Computed values

When 3-hexyne adsorbed on wurtzite-structure (B4) CoO(0001) with 5.7 bridging OH per nm², standing in for the native oxide of cobalt (A = 1.40 nm² per cell) is calculated with r2SCAN+rVV10 (remark: not checked against measurements), the adsorption energy for molecular (undissociated) adsorption, negative if favourable is -0.75 eV.

We ran PBEsol on r2SCAN+rVV10 geometries on the 180° domain wall on (11-20) in wurtzite Al0.250Ga0.750N (the armchair inversion boundary, one random arrangement of 240 sites) (remark: not checked against measurements) and found that its domain wall formation energy (DWE) is 354 mJ/m² and its mean ΔEDW,mig (flat wall, single step) is 317 mJ/m².

When reacted acetylacetone (enol) (turned into C6H11O2 (with CH3 from the slab, on Si)) on CH₃-functionalized a-SiO₂ with 4.1 Si-CH₃ sites per nm² (adsorption density 0.69 nm⁻²) is calculated with r2SCAN on r2SCAN+rVV10 geometries (remark: one small patch, and a learned potential made the glass; other products may be lower), the adsorbate-induced vacuum level shift relative to the adsorbate-free surface is 0.31 eV.

We ran HISS on the O-site Cl dopant in a-Ga₂O₃ (EF = EC, relative to ½Cl₂ and ½O₂, O site with Ga neighbors at 1.86, 1.94, 2.05 and 2.08 Å in the pristine host) (remark: a learned potential made the glass; not checked against measurements; one site in one model; includes a lasting rearrangement of the glass; a lower form of another sort isn't counted) and found that its E_form, charge state +1 is 3.71 eV.

When F_i in amorphous In₂O₃ (site where it relaxes to a fluoride ion in charge state -1, F coordinated to two In atoms at 2.20 and 2.31 Å, EF at the CBM, relative to ½F₂) is calculated with HSE06 (remark: a learned potential made the glass; not checked against measurements; one site in one model), the E_form, charge state -1 is -2.81 eV.

We ran PBEsol on r2SCAN+rVV10 geometries on a zero-bias MIM junction of FE Hf₀.₅Zr₀.₅O₂(001) (Pca2_1) with W(110) on both sides (8 cation planes thick, ordered alloy, bcc W strained to fit the film, abrupt single-domain model, polarization counted from cubic fluorite, with Ti in place of all the outermost cations at its top interface, polarized toward the top interface) (remark: the same calculation in HSE06 missed its lab check) and found that its electron Schottky barrier height with polarization pointing away from the interface is 1.44 eV, its EC − EF at the interface that the polarisation points towards is 1.67 eV, its p-type Schottky barrier with polarisation pointing away from the interface is 2.62 eV and its Schottky barrier for holes ΦBp (P toward the contact) is 2.38 eV.

We ran r2SCAN on a Si atom occupying a Hf lattice site adjacent to H in an interstitial position in HfZrO₄ in Pc, monoclinic (polar orthorhombic phase, Hf and Zr in alternate (001) planes, charge -1, C1 symmetry, atom: the defect's H, with 1 Si as neighbours) and found that its highest local vibrational mode (LVM) frequency with only this atom allowed to move is 2682 cm^-1, its Einstein wavenumber along the intermediate principal axis (all other atoms fixed) is 937 cm^-1 and its Einstein wavenumber along the softest principal axis (all other atoms fixed) is 890 cm^-1.

When the reaction NH3* → NH2* + H* on Al-terminated Al3Ta(110) is calculated with r2SCAN+rVV10//rev-vdW-DF2 (remark: not checked against measurements), the energy change of the surface reaction, each species adsorbed on its own is -0.25 eV.